First-principles data

the hcp Ru(0001) / one sheet of h-BN / hcp Ru(0001) junction (layers listed bottom up, coincidence at 13:16:13 surface cells, strain ≤ 1.4%, successive twists 14° then 14° between close-packed directions, zigzag direction for the 2D sheet) was studied in PBEsol + Landauer transport (remark: the same calculation in r2SCAN missed its lab check on sharp joins of pure metals; an idealized interface; a layer is distorted or partly rebuilt), where its specific resistance equals 2.69 fΩ m², its mean electron reflection probability equals 81.8 % and its Landauer conductance per area equals 0.3039 ×10¹⁵ S/m². Within PBEsol + Landauer transport, the Σ3 (112)[1-10] symmetric tilt grain boundary in fcc Ir (remark: the same calculation in r2SCAN missed its lab check) is found to have a specific resistance of 0.567 fΩ m², a mean electron reflection probability of 53.3 % and a Landauer conductance per area of 0.9393 ×10¹⁵ S/m².